Simulation summary

Calculations on GeBiSbSe4 (space group R3m) with rVV10 (remark: doubtful) yield a CBM effective mass of 0.17 m₀.
Calculations on a 2D sheet of SnPbO$_{2}$ with DFT-PBE yield a CBM effective mass of 0.52 m₀.
Calculations on tetragonal ZnCd$_{2}$Se$_{3}$ (space group I-4m2) ((001) plane strained biaxially by +2%) with DFT-r2SCAN yield a CBM effective mass of 0.10 m₀.
With DFT-PBE, we obtain for hexagonal ordered Ge$_{1.5}$Si$_{1.5}$N$_{4}$ (space group P-6) ((0001) plane strained biaxially by -0.75%) a CBM effective mass of 0.37 m₀.